{"compound": "B19 titanium nickelide", "system": "spin polarization neglected", "method": "r²SCAN", "density [g cm⁻³]": 6.62, "E_coh per atom [eV atom⁻¹]": 5.04, "N(EF) [per eV per atom]": 0.80, "observed": "TiNi (austenite, Pm-3m): density 6.45 g/cm³"}
{"compound": "orthorhombic CsTi4Hg4 intermetallic", "space_group": "Cmmm", "method": "r²SCAN", "E_f [eV atom⁻¹]": -0.02}
{"compound": "tetragonal strontium palladium fluoride SrPdF4", "space_group": "I4/mcm", "method": "r²SCAN", "incompressibility [GPa]": 73}
{"compound": "Rb3VO4", "space_group": "P21", "method": "DD-r2SCANH with spin-orbit coupling", "DD-r²SCANH Eg(min. direct) − Eg(fundamental) [eV]": 0.04}
{"compound": "orthorhombic IrSbSe2S", "space_group": "Pnma", "method": "HSE", "theoretical smallest direct gap [eV]": 1.68}
{"compound": "rhombohedral Ti2Be2CN2", "space_group": "R-3m", "method": "r²SCAN", "theoretical band gap Eg [eV]": 0.00}
{"compound": "trigonal lanthanum uranium oxide La2UO6", "space_group": "P-3m1", "method": "r²SCAN", "modulus of rigidity (G) [GPa]": 63, "Young's modulus [GPa]": 167}
{"compound": "rhombohedral lithium erbium bismuth telluride Li2ErBiTe4", "space_group": "R-3m", "method": "PBEsol, harmonic", "PBEsol frequency of the lowest zone-center optical mode (imaginary given as negative) [cm^-1]": 28, "ω_max(Γ) (PBEsol, no NAC) [cm^-1]": 266, "lowest phonon frequency at cell-doubling q-points (PBEsol, negative if imaginary) [cm^-1]": 19, "PBEsol minimum phonon frequency ω_min (negative if imaginary, otherwise set to 0) [cm^-1]": 0, "highest phonon frequency calculated with PBEsol [cm^-1]": 266, "⟨ωph⟩ from PBEsol [cm^-1]": 113}
{"compound": "V2OF5", "space_group": "P1", "method": "r2SCAN+rVV10", "E_f [eV atom⁻¹]": -3.18}
{"compound": "monoclinic praseodymium lutetium oxide Pr4Lu2O9", "space_group": "C2/m", "method": "r²SCAN", "atomic volume [A^3/atom]": 15.2}
{"compound": "double perovskite lanthanum cobalt manganese oxide", "space_group": "P2_1/c", "method": "r²SCAN", "density [g cm⁻³]": 6.91, "ΔE vs. competing phases [meV atom⁻¹]": -25, "E_coh per atom [eV atom⁻¹]": 6.12}
{"compound": "orthorhombic In2Cr6Se5S7", "space_group": "Imm2", "method": "r²SCAN", "atomic volume [A^3/atom]": 21.6}
{"compound": "Rb2KAlAs2", "space_group": "Ibam", "method": "r2SCAN+rVV10", "theoretical band gap Eg [eV]": 0.99}
{"compound": "orthorhombic CrSbTe", "space_group": "Pca2_1", "method": "r2SCAN+rVV10", "highest magnetic moment on any atom [Bohr magnetons]": 3.13, "saturation magnetisation μ_0M_s [T]": 0.48, "energy of the lowest non-ferromagnetic order relative to the ferromagnetic state [meV per magnetic atom]": 32.2}
{"compound": "monoclinic MnSeO3 (manganese(II) selenite)", "space_group": "C2/m", "method": "r2SCAN+U", "density [g cm⁻³]": 3.97}
{"compound": "orthorhombic strontium calcium germanide SrCaGe", "space_group": "Pnma", "system": "start: r²SCAN", "method": "GW (G₀W₀@r2SCAN)", "theoretical band gap Eg [eV]": 1.02}
{"compound": "TiVN2", "space_group": "P4/mmm", "method": "r²SCAN", "highest magnetic moment on any atom [Bohr magnetons]": 1.44, "saturation magnetisation μ_0M_s [T]": 0.00, "magnitude of the spin polarization at the Fermi level [%]": 0.0, "energy of the lowest non-ferromagnetic order relative to the ferromagnetic state [meV per magnetic atom]": -194.8}
{"compound": "CsInO2", "space_group": "R-3m", "method": "r2SCAN+rVV10", "incompressibility [GPa]": 100}
{"compound": "MnOF", "space_group": "C2/m", "method": "r2SCAN+U", "magnetic moment [μ_B/atom]": 0.00}
{"compound": "monoclinic rubidium lutetium chloride Rb2LuCl5", "space_group": "C2/m", "method": "GGA-PBE", "magnetic moment [μ_B/atom]": 0.00}
{"compound": "orthorhombic zinc iron titanium oxide ZnFeTiO4", "space_group": "Imma", "method": "r2SCAN+U", "atomic volume [A^3/atom]": 11.0}
{"compound": "orthorhombic strontium copper manganese oxide SrCuMn2O6", "space_group": "Cmmm", "method": "r2SCAN+U", "atomic volume [A^3/atom]": 10.8}
{"compound": "monoclinic Sb(NH3)Cl5", "space_group": "Cm", "method": "r2SCAN+D4", "magnetic moment [μ_B/atom]": 0.00}
{"compound": "triclinic Sr2(HSO4)2(SO4)", "space_group": "P-1", "method": "DD-r2SCANH with spin-orbit coupling", "DD-r²SCANH Eg(min. direct) − Eg(fundamental) [eV]": 0.02}